Simulation summary

Q: What does r2SCAN shifted to the HSE06 gap give for Na$_3$InP$_2$O$_8$ (C2/m, #12)?
A: The RI (long-wavelength limit) is 1.61, the optical dielectric constant is 2.60, the n at 589 nm is 1.63, the birefringence in the long-wavelength limit is 0.019, the birefringence value (Δn) at λ = 589 nm is 0.020 and the V$_d$ is 67.

Q: What does r2SCAN shifted to the HSE06 gap+SOC give for BiSF (Pnma, #62)?
A: The RI (long-wavelength limit) is 2.97, the optical dielectric constant is 8.83, the n at 589 nm is 3.43, the birefringence in the long-wavelength limit is 0.113, the birefringence value (Δn) at λ = 589 nm is 0.133 and the energy at which direct absorption first reaches 1 per micrometre is 2.30 eV.